Calculated properties

crystal & symmetry & functional & remark & excess enthalpy over a mechanical mixture of Amm2 WMoRu5Ag and Amm2 WMoRu5Ir [meV per atom] \\
\hline
orthorhombic W2Mo2Ru10AgIr & Imm2, orthorhombic & BEEF-vdW & doubtful: it includes the strain energy of another functional's geometry & -10.32 \\